Relaxed structures from a DFT study of these cases:
- Al on Ga's site with added H near the interface of amorphous SiO2 on β-Ga2O3(-201)
- Al on Ga's site near the interface of amorphous SiO2 on β-Ga2O3(-201)

They can include metastable forms and reference structures, such as a clean host or a free molecule. Learned potentials proposed many of the starting structures, and made any amorphous part.

A periodic cell (AlGa59HO156Si33, charge +1), relaxed in HSE06:
250
Lattice="10.5862 0 0 0.3246 10.5813 0 0 0 27.0751" pbc="T T T"
Ga 4.104 6.838 0.307
Ga 7.994 0.604 0.37
Ga 10.262 2.906 0.655
Ga 1.755 4.775 0.696
O 9.775 1.127 0.846
O 3.506 5.177 0.856
O 5.818 7.184 0.925
O 8.047 9.412 0.911
O 1.424 3.043 1.13
O 8.972 6.541 1.055
O 2.068 0.337 1.22
Ga 6.378 8.847 1.325
O 10.759 8.899 1.272
O 6.947 1.645 1.424
O 3.04 8.007 1.391
O 4.117 2.392 1.499
O 6.292 4.486 1.487
O 5.14 10.119 1.54
O 9.075 3.865 1.606
O 0.837 5.985 1.707
Ga 4.553 4.101 2.226
Ga 0.148 0.094 2.274
Ga 5.319 1.224 2.34
Ga 7.439 3.241 2.308
Ga 6.577 6.116 2.348
Ga 9.034 8.478 2.283
Ga 2.473 2.108 2.414
Ga 1.486 7.556 2.426
Ga 3.522 9.62 2.412
Ga 9.691 5.476 2.54
O 7.196 8.018 2.986
O 0.781 1.537 3.316
O 1.705 9.321 3.332
O 9.525 10.071 3.27
O 2.975 3.692 3.412
O 5.073 5.691 3.405
O 10.033 7.299 3.423
O 3.475 0.752 3.468
O 5.784 2.879 3.472
O 7.955 5.341 3.466
O 6.358 0.117 3.66
O 8.522 2.294 3.684
O 4.526 8.556 3.694
O 10.712 4.399 3.759
O 2.311 6.553 3.809
Ga 8.03 0.615 4.171
Ga 10.224 2.697 4.197
Ga 1.841 4.832 4.239
Ga 4.038 6.888 4.266
Ga 6.186 9.059 4.259
Ga 1.55 9.415 5.217
Ga 3.419 0.93 5.306
Ga 5.605 3.067 5.274
Ga 7.787 5.218 5.299
Ga 9.943 7.316 5.284
O 5.094 1.403 5.897
O 7.281 3.559 5.898
O 9.468 5.653 5.913
O 1.027 7.776 5.872
O 3.213 9.841 5.864
O 0.068 0.024 6.032
O 8.732 8.504 5.999
O 7.895 0.71 6.06
O 2.272 2.136 6.098
O 10.102 2.81 6.082
O 4.46 4.236 6.118
O 1.697 4.915 6.115
O 6.595 6.397 6.051
O 3.861 7.022 6.12
O 6.019 9.152 6.091
Ga 9.39 10.033 7.018
Ga 6.097 0.354 7.134
Ga 0.705 1.56 7.068
Ga 8.309 2.454 7.077
Ga 2.905 3.66 7.118
Ga 10.516 4.545 7.113
Ga 5.066 5.782 7.097
Ga 2.089 6.665 7.082
Ga 7.212 7.917 7.089
Ga 4.239 8.797 7.117
O 9.502 1.216 8.091
O 3.295 5.416 8.139
O 0.549 6.081 8.141
O 5.455 7.54 8.11
O 2.684 8.202 8.113
O 7.608 9.665 8.091
O 4.854 10.347 8.13
O 6.779 1.877 8.179
O 1.113 3.318 8.166
O 8.953 3.947 8.181
O 1.696 0.506 8.335
O 8.251 6.818 8.299
O 10.383 8.951 8.262
O 3.919 2.615 8.41
O 6.073 4.757 8.403
Ga 9.94 7.268 8.832
Ga 1.493 9.402 8.795
Ga 7.785 5.152 8.908
Ga 3.378 0.941 8.975
Ga 5.605 3.063 8.965
Ga 9.362 1.33 9.92
Ga 5.33 7.659 9.947
Ga 7.443 9.771 9.949
Ga 0.982 3.406 10.03
Ga 3.14 5.505 9.968
O 9.143 10.253 10.435
O 7.047 8.035 10.455
O 0.415 1.772 10.605
O 2.653 3.871 10.636
O 1.286 9.415 10.643
O 4.768 6.032 10.651
O 9.795 7.272 10.697
O 4.224 8.875 10.713
O 5.992 0.309 10.836
O 3.152 1.117 10.801
O 5.649 3.233 10.835
O 7.703 5.244 10.797
O 2.048 6.764 10.772
O 10.401 4.565 10.935
O 8.332 2.293 11.255
Al 8.031 7.008 11.601
Ga 2.626 8.424 11.626
Ga 10.208 9.162 11.597
Ga 0.515 6.17 11.692
Ga 1.502 0.708 11.914
Ga 6.437 1.802 11.947
Ga 5.828 4.867 11.867
Ga 3.566 2.79 12.026
Ga 8.815 4.132 11.951
H 4.182 6.727 12.044
Ga 4.681 10.416 11.964
O 8.648 8.575 12.452
O 10.395 0.148 12.637
O 6.458 6.483 12.622
O 2.936 9.955 12.67
O 4.779 1.561 12.773
O 0.744 7.861 12.812
Ga 9.154 1.413 12.897
O 1.951 2.295 12.944
O 4.232 4.409 12.874
O 8.987 5.967 12.904
O 3.792 7.141 12.865
O 1.464 5.145 13.014
O 6.98 3.697 13.173
O 5.734 9.352 13.213
O 7.516 0.739 13.31
O 9.705 3.105 13.331
Ga 7.524 9.522 13.499
Ga 0.857 3.535 13.734
Ga 3.113 5.612 13.713
Ga 5.59 7.62 13.812
Si 8.463 6.55 14.398
Si 0.603 7.875 14.446
O 7.442 7.839 14.556
Si 7 3.855 14.833
O 1.735 6.84 15.01
O 9.838 7.18 15.013
O 0.88 9.365 14.951
O 7.828 5.239 15.138
O 0.76 4.201 15.438
O 4.746 7.272 15.36
O 7.651 2.523 15.497
O 5.516 3.983 15.518
O 9.258 0.376 15.622
O 3.157 5.134 15.68
Si 1.508 5.501 15.96
Si 0.488 10.431 16.102
O 1.147 1.135 16.288
Si 8.097 1.249 16.39
O 3.243 2.769 16.428
Si 4.2 4.06 16.439
Si 4.807 8.029 16.758
O 3.855 9.356 16.85
O 6.85 0.329 16.876
O 6.337 8.477 17.107
Si 2.114 1.991 17.298
O 0.931 5.991 17.347
O 0.515 9.544 17.433
O 8.88 1.727 17.701
O 4.493 4.546 17.952
O 4.226 7.099 17.962
Si 6.73 9.774 17.986
O 3.01 1.044 18.217
O 8.061 4.143 18.175
O 1.289 2.945 18.315
Si 3.785 10.099 18.303
O 9.125 6.415 18.692
Si 4.863 5.896 18.82
O 6.459 6.134 18.808
Si 10.743 6.279 18.751
O 5.345 10.108 18.811
Si 8.42 2.73 18.862
Si 0.975 9.206 18.948
O 7.967 9.502 19.002
Si 7.881 5.461 19.102
O 2.562 9.44 19.158
O 0.73 7.66 19.3
O 7.055 2.194 19.553
Si 0.608 3.443 19.714
O 0.542 5.055 19.702
O 9.699 2.84 19.835
O 10.515 10.095 19.817
O 4.289 5.898 20.326
Si 8.972 9.784 20.258
O 7.881 4.966 20.636
Si 6.919 1.552 21.047
O 1.387 3.063 21.048
O 8.071 0.44 21.093
O 5.467 0.885 21.272
O 9.084 8.552 21.3
O 3.302 10.279 21.722
Si 4.377 5.585 21.937
Si 7.283 4.347 22.017
O 7.312 2.73 22.073
O 5.72 4.717 22.149
Si 4.118 0.815 22.163
O 3.519 2.293 22.167
Si 2.32 3.336 22.335
O 3.016 4.792 22.33
O 0.868 8.798 22.526
Si 9.809 8.656 22.756
Si 2.149 9.78 22.815
O 4.505 6.865 22.92
O 8.249 4.92 23.164
O 1.181 0.589 23.288
O 9.263 10 23.494
O 9.309 7.342 23.558
O 4.538 0.509 23.69
O 1.452 3.096 23.707
O 3.044 9.191 24.018
Si 8.26 6.223 24.122
O 6.726 6.648 24.249
Si 0.912 1.72 24.383
Si 5.212 7.176 24.379
O 5.506 8.759 24.646
Si 4.385 9.889 24.64
O 9.922 1.595 24.732
Si 8.988 0.243 24.882
O 8.716 5.804 25.597
O 4.285 6.668 25.584
O 7.676 0.73 25.655
O 1.661 1.425 25.805
O 9.912 9.703 25.912
O 4.067 10.466 26.12
O 0.225 7.234 26.315
O 1.788 9.378 26.335
Si 2.247 0.17 26.662
O 10.7 4.639 26.725
Si 0.357 8.784 26.695
Si 9.778 6.044 26.764

A periodic cell (Ga60HO156Si33, net moment 1 μB), relaxed in r2SCAN:
250
Lattice="10.5862 0 0 0.3246 10.5813 0 0 0 27.0751" pbc="T T T"
Ga 4.107 6.861 0.296
Ga 8.003 0.615 0.368
Ga 10.273 2.907 0.63
Ga 1.771 4.782 0.673
O 9.794 1.122 0.824
O 3.526 5.184 0.824
O 5.835 7.197 0.886
O 8.059 9.415 0.882
O 8.977 6.551 1.039
O 1.439 3.045 1.1
O 2.08 0.344 1.211
Ga 6.386 8.862 1.316
O 10.772 8.899 1.255
O 6.951 1.663 1.404
O 6.306 4.498 1.448
O 3.045 8.02 1.377
O 4.126 2.4 1.465
O 5.144 10.134 1.513
O 9.083 3.877 1.568
O 0.849 5.993 1.678
Ga 4.568 4.112 2.203
Ga 0.163 0.098 2.271
Ga 5.325 1.234 2.332
Ga 7.452 3.26 2.299
Ga 6.595 6.128 2.317
Ga 9.044 8.48 2.263
Ga 2.484 2.117 2.394
Ga 1.487 7.564 2.423
Ga 3.537 9.627 2.41
Ga 9.704 5.48 2.525
O 7.212 8.018 2.966
O 0.8 1.547 3.301
O 1.722 9.335 3.322
O 9.534 10.075 3.251
O 3.496 0.765 3.449
O 5.791 2.896 3.447
O 2.99 3.701 3.389
O 7.965 5.331 3.441
O 5.087 5.702 3.375
O 10.06 7.304 3.402
O 6.368 0.122 3.636
O 8.535 2.301 3.653
O 0.138 4.404 3.731
O 4.546 8.565 3.681
O 2.328 6.561 3.791
Ga 8.04 0.623 4.161
Ga 10.236 2.703 4.188
Ga 1.854 4.839 4.223
Ga 4.058 6.894 4.261
Ga 6.211 9.061 4.261
Ga 1.562 9.441 5.216
Ga 3.417 0.963 5.288
Ga 5.598 3.107 5.252
Ga 7.782 5.243 5.284
Ga 9.953 7.337 5.269
O 5.091 1.44 5.881
O 7.28 3.578 5.877
O 9.466 5.676 5.899
O 1.038 7.798 5.865
O 3.227 9.873 5.872
O 0.059 0.058 5.988
O 7.886 0.736 6.047
O 6.585 6.443 6.01
O 8.733 8.53 5.965
O 2.259 2.164 6.068
O 10.091 2.834 6.064
O 4.445 4.285 6.07
O 1.685 4.94 6.09
O 3.86 7.063 6.108
O 6.019 9.202 6.094
Ga 9.412 10.051 7.001
Ga 6.108 0.386 7.1
Ga 0.692 1.583 7.054
Ga 8.304 2.477 7.07
Ga 2.894 3.699 7.088
Ga 10.515 4.563 7.095
Ga 5.057 5.822 7.087
Ga 2.096 6.694 7.077
Ga 7.218 7.935 7.077
Ga 4.249 8.835 7.13
O 9.497 1.228 8.072
O 1.108 3.326 8.142
O 3.287 5.44 8.107
O 0.562 6.087 8.136
O 5.461 7.589 8.103
O 2.705 8.223 8.134
O 7.647 9.681 8.058
O 6.768 1.89 8.192
O 8.963 3.96 8.176
O 4.885 10.405 8.18
O 1.669 0.51 8.321
O 6.102 4.77 8.327
O 8.255 6.845 8.304
O 10.407 8.968 8.258
O 3.905 2.659 8.377
Ga 9.961 7.28 8.828
Ga 3.322 0.998 8.94
Ga 5.592 3.119 8.941
Ga 7.793 5.167 8.909
Ga 1.51 9.403 8.864
Ga 9.348 1.387 9.91
Ga 7.599 9.703 9.898
H 5.553 0.648 9.99
Ga 0.955 3.442 10.009
Ga 3.122 5.545 9.95
Ga 5.266 7.709 9.956
O 7 8.081 10.439
O 9.218 10.275 10.441
O 4.81 6.004 10.471
O 0.418 1.792 10.597
O 2.633 3.897 10.605
O 6.094 0.352 10.736
O 9.829 7.32 10.694
O 1.344 9.445 10.711
O 3.188 1.137 10.79
O 5.592 3.232 10.831
O 7.655 5.196 10.797
O 2.036 6.792 10.76
O 4.224 8.957 10.759
O 10.369 4.596 10.917
O 8.314 2.309 11.283
Ga 7.997 7.026 11.63
Ga 10.254 9.17 11.642
Ga 0.516 6.184 11.686
Ga 5.724 4.955 11.776
Ga 2.694 8.366 11.753
Ga 1.479 0.711 11.899
Ga 3.553 2.81 11.975
Ga 8.812 4.144 11.968
Ga 6.459 1.97 12.104
Ga 4.595 10.43 12.093
O 8.655 8.657 12.473
O 6.378 6.468 12.646
O 10.398 0.167 12.681
O 2.892 10.001 12.747
O 4.778 1.561 12.77
O 4.214 4.413 12.84
O 0.703 7.853 12.841
Ga 9.142 1.413 12.921
O 1.958 2.306 12.927
O 1.433 5.156 13.013
O 8.972 5.937 12.964
O 3.66 7.285 13.009
O 6.949 3.643 13.204
O 5.722 9.38 13.213
O 7.483 0.744 13.32
O 9.699 3.11 13.351
Ga 3.108 5.68 13.599
Ga 7.508 9.506 13.585
Ga 0.863 3.534 13.738
Ga 5.395 7.627 13.727
Si 8.413 6.552 14.441
O 7.389 7.833 14.548
Si 0.559 7.868 14.476
Si 6.972 3.843 14.859
O 0.86 9.367 14.953
O 1.674 6.852 15.067
O 9.781 7.201 15.061
O 7.783 5.231 15.174
O 4.82 7.231 15.403
O 7.649 2.525 15.533
O 5.485 3.943 15.53
O 0.741 4.184 15.452
O 9.222 0.35 15.627
O 3.143 5.141 15.664
Si 1.506 5.488 15.96
Si 0.463 10.423 16.1
O 1.106 1.14 16.291
Si 8.082 1.239 16.404
O 3.207 2.766 16.428
Si 4.157 4.066 16.424
Si 4.83 8.024 16.766
O 3.884 9.367 16.842
O 6.819 0.343 16.892
O 6.354 8.472 17.161
Si 2.077 1.996 17.299
O 0.945 5.938 17.38
O 0.5 9.536 17.439
O 8.885 1.69 17.722
O 4.451 4.545 17.949
O 4.213 7.121 17.982
Si 6.722 9.789 18.012
O 2.966 1.039 18.225
O 8.077 4.126 18.161
O 1.256 2.953 18.323
Si 3.781 10.101 18.298
O 9.111 6.421 18.668
Si 4.842 5.892 18.804
O 6.445 6.109 18.777
Si 10.732 6.269 18.752
O 5.334 10.133 18.834
Si 8.418 2.714 18.863
Si 0.979 9.196 18.947
O 7.975 9.534 19.017
Si 7.874 5.454 19.073
O 2.57 9.412 19.153
O 0.713 7.653 19.31
O 7.04 2.196 19.551
Si 0.583 3.444 19.728
O 0.493 5.056 19.742
O 10.542 10.105 19.833
O 9.679 2.823 19.862
O 4.285 5.896 20.32
Si 8.992 9.805 20.262
O 7.873 4.974 20.617
O 8.105 0.468 21.099
Si 6.93 1.558 21.05
O 1.377 3.06 21.056
O 5.489 0.869 21.284
O 9.085 8.562 21.299
O 3.308 10.291 21.707
Si 4.377 5.597 21.929
Si 7.285 4.361 22.006
O 3.54 2.315 22.126
O 7.314 2.742 22.075
Si 4.124 0.828 22.152
O 5.721 4.728 22.155
Si 2.328 3.345 22.327
O 3.013 4.808 22.331
O 0.876 8.8 22.519
Si 9.815 8.671 22.753
Si 2.155 9.788 22.804
O 4.505 6.889 22.899
O 8.262 4.936 23.146
O 1.181 0.599 23.274
O 9.274 10.025 23.479
O 9.312 7.361 23.563
O 4.516 0.548 23.693
O 1.478 3.101 23.709
O 3.054 9.2 24.006
Si 8.262 6.232 24.116
O 6.724 6.649 24.233
Si 0.928 1.726 24.382
Si 5.216 7.2 24.36
O 5.532 8.786 24.598
Si 4.395 9.904 24.63
O 9.936 1.613 24.734
Si 8.999 0.258 24.879
O 7.681 0.74 25.645
O 8.713 5.804 25.589
O 4.278 6.71 25.564
O 1.69 1.423 25.793
O 9.929 9.705 25.887
O 4.088 10.455 26.121
O 0.231 7.237 26.286
O 1.804 9.377 26.317
Si 2.265 0.167 26.659
O 10.716 4.645 26.691
Si 9.788 6.047 26.749
Si 0.371 8.786 26.68

A periodic cell (Ga60HO156Si33, net moment 1 μB), relaxed in r2SCAN:
250
Lattice="10.5862 0 0 0.3246 10.5813 0 0 0 27.0751" pbc="T T T"
Ga 4.095 6.84 0.292
Ga 7.997 0.599 0.377
Ga 10.265 2.887 0.63
Ga 1.76 4.764 0.68
O 9.789 1.101 0.834
O 3.515 5.165 0.826
O 5.825 7.17 0.879
O 8.054 9.396 0.884
O 8.965 6.526 1.045
O 1.43 3.027 1.109
O 2.08 0.329 1.215
Ga 6.378 8.835 1.296
O 10.76 8.882 1.258
O 6.953 1.639 1.43
O 3.036 8.001 1.377
O 4.126 2.38 1.473
O 6.299 4.472 1.452
O 5.146 10.112 1.522
O 9.081 3.847 1.587
O 0.835 5.976 1.684
Ga 4.559 4.093 2.204
Ga 0.154 0.073 2.277
Ga 5.322 1.212 2.346
Ga 7.447 3.243 2.319
Ga 6.587 6.103 2.316
Ga 9.035 8.458 2.266
Ga 2.482 2.095 2.396
Ga 1.48 7.547 2.423
Ga 3.53 9.608 2.411
Ga 9.693 5.459 2.536
O 7.205 7.985 2.955
O 0.8 1.519 3.308
O 1.705 9.316 3.322
O 9.522 10.053 3.266
O 2.984 3.681 3.394
O 5.076 5.681 3.373
O 10.034 7.28 3.413
O 3.499 0.746 3.455
O 5.788 2.876 3.463
O 7.948 5.287 3.452
O 6.36 0.101 3.664
O 8.526 2.283 3.691
O 10.718 4.383 3.739
O 4.537 8.542 3.676
O 2.316 6.541 3.79
Ga 8.033 0.6 4.183
Ga 10.242 2.678 4.182
Ga 1.847 4.82 4.228
Ga 6.209 9.02 4.241
Ga 4.045 6.874 4.254
Ga 1.522 9.425 5.218
Ga 3.403 0.934 5.295
Ga 5.579 3.084 5.262
Ga 7.767 5.208 5.298
Ga 9.924 7.321 5.282
O 5.079 1.42 5.905
O 7.256 3.542 5.928
O 9.452 5.649 5.903
O 1.015 7.775 5.863
O 3.198 9.841 5.851
O 0.029 0.044 6.016
O 6.575 6.414 6.009
O 8.713 8.521 5.996
O 7.847 0.746 6.093
O 2.246 2.145 6.061
O 10.105 2.809 6.065
O 4.426 4.262 6.076
O 1.671 4.924 6.097
O 3.839 7.038 6.102
O 6.013 9.149 6.074
Ga 6.061 0.274 7.045
Ga 8.392 2.469 7.014
Ga 0.713 1.551 7.079
Ga 2.867 3.68 7.092
Ga 10.51 4.559 7.115
Ga 5.04 5.807 7.08
Ga 2.073 6.672 7.083
Ga 7.202 7.902 7.102
Ga 4.208 8.792 7.117
Ga 9.384 10.032 7.057
O 9.464 1.223 8.105
O 3.278 5.416 8.121
O 0.545 6.075 8.146
O 5.449 7.554 8.09
O 2.681 8.19 8.128
O 7.611 9.696 8.098
O 4.844 10.348 8.102
O 1.092 3.311 8.153
O 8.945 3.935 8.168
O 1.69 0.485 8.333
O 6.645 1.888 8.336
O 6.091 4.753 8.314
O 8.248 6.811 8.303
O 10.407 8.946 8.263
O 3.859 2.623 8.368
Ga 9.943 7.27 8.845
Ga 7.782 5.137 8.925
Ga 1.509 9.384 8.873
Ga 3.374 0.931 8.972
Ga 5.424 3.229 9.038
H 6.733 1.372 9.169
Ga 5.272 7.671 9.949
Ga 9.401 1.343 9.963
Ga 0.975 3.437 10.033
Ga 3.116 5.553 9.974
Ga 7.496 9.757 9.991
O 6.999 8.062 10.422
O 9.21 10.236 10.417
O 4.82 5.972 10.484
O 0.462 1.777 10.605
O 2.655 3.893 10.621
O 6.074 0.441 10.727
O 9.826 7.303 10.701
O 4.213 8.942 10.683
O 1.339 9.431 10.712
O 3.188 1.147 10.793
O 7.661 5.189 10.802
O 2.027 6.794 10.766
O 5.573 3.266 10.875
O 10.371 4.577 10.937
O 8.334 2.292 11.285
Ga 7.997 7.026 11.628
Ga 10.251 9.168 11.639
Ga 0.508 6.181 11.699
Ga 2.713 8.383 11.74
Ga 5.732 4.947 11.849
Ga 1.513 0.709 11.927
Ga 4.674 10.464 11.946
Ga 6.458 1.854 12.013
Ga 3.575 2.817 12.028
Ga 8.792 4.135 11.995
O 8.654 8.656 12.466
O 10.407 0.171 12.671
O 6.385 6.484 12.657
O 2.963 10.009 12.704
O 4.791 1.573 12.787
O 0.702 7.859 12.845
O 1.964 2.312 12.949
O 4.205 4.431 12.889
Ga 9.149 1.409 12.967
O 1.434 5.162 13.022
O 8.978 5.948 12.97
O 3.663 7.293 12.991
O 5.734 9.384 13.146
O 6.974 3.682 13.188
O 7.498 0.747 13.364
O 9.706 3.108 13.37
Ga 3.098 5.709 13.622
Ga 7.504 9.514 13.57
Ga 0.868 3.543 13.749
Ga 5.387 7.66 13.71
Si 8.415 6.574 14.443
Si 0.564 7.879 14.478
O 7.393 7.858 14.552
Si 6.985 3.866 14.845
O 0.877 9.378 14.956
O 1.679 6.857 15.065
O 9.786 7.219 15.067
O 7.789 5.255 15.183
O 4.812 7.262 15.387
O 7.661 2.549 15.527
O 5.498 3.962 15.522
O 0.753 4.191 15.465
O 9.247 0.379 15.619
O 3.151 5.16 15.683
Si 1.513 5.498 15.971
Si 0.48 10.438 16.101
O 1.128 1.15 16.295
Si 8.094 1.259 16.392
O 3.224 2.779 16.43
Si 4.175 4.08 16.423
Si 4.832 8.04 16.758
O 3.886 9.383 16.844
O 6.837 0.352 16.881
O 6.358 8.484 17.152
Si 2.095 2.011 17.301
O 0.947 5.956 17.385
O 0.506 9.553 17.442
O 8.89 1.708 17.715
O 4.474 4.554 17.949
O 4.221 7.13 17.973
Si 6.733 9.801 18.001
O 2.981 1.058 18.234
O 8.074 4.141 18.164
O 1.268 2.967 18.324
Si 3.792 10.118 18.299
O 9.12 6.431 18.682
Si 4.85 5.906 18.802
O 6.452 6.132 18.791
Si 10.74 6.282 18.761
O 5.348 10.148 18.828
Si 8.421 2.726 18.859
Si 0.987 9.211 18.949
O 7.985 9.542 19.008
Si 7.878 5.467 19.08
O 2.578 9.429 19.153
O 0.722 7.668 19.315
O 7.045 2.201 19.549
Si 0.59 3.454 19.728
O 0.507 5.067 19.748
O 10.547 10.114 19.837
O 9.684 2.837 19.857
O 4.283 5.905 20.317
Si 8.996 9.81 20.259
O 7.877 4.979 20.622
Si 6.928 1.561 21.046
O 8.101 0.469 21.099
O 1.379 3.06 21.057
O 5.485 0.877 21.282
O 9.086 8.566 21.296
O 3.305 10.291 21.713
Si 4.374 5.598 21.924
Si 7.284 4.361 22.005
O 3.536 2.312 22.147
O 7.312 2.743 22.073
O 5.718 4.73 22.149
Si 4.124 0.827 22.157
Si 2.325 3.344 22.332
O 3.012 4.806 22.329
O 0.872 8.8 22.524
Si 9.809 8.671 22.753
Si 2.152 9.787 22.806
O 4.501 6.888 22.899
O 8.258 4.933 23.149
O 1.176 0.597 23.278
O 9.268 10.024 23.482
O 9.303 7.361 23.563
O 4.526 0.534 23.694
O 1.471 3.1 23.714
O 3.05 9.198 24.01
Si 8.257 6.23 24.116
O 6.717 6.641 24.237
Si 0.924 1.724 24.387
Si 5.209 7.189 24.362
O 5.524 8.773 24.614
Si 4.393 9.896 24.634
O 9.932 1.607 24.745
Si 8.995 0.25 24.884
O 8.708 5.8 25.589
O 4.266 6.691 25.56
O 7.678 0.731 25.655
O 1.686 1.415 25.798
O 9.923 9.69 25.888
O 4.084 10.449 26.124
O 0.226 7.222 26.295
O 1.798 9.367 26.323
Si 2.261 0.157 26.662
O 10.704 4.627 26.698
Si 0.364 8.773 26.682
Si 9.78 6.032 26.754
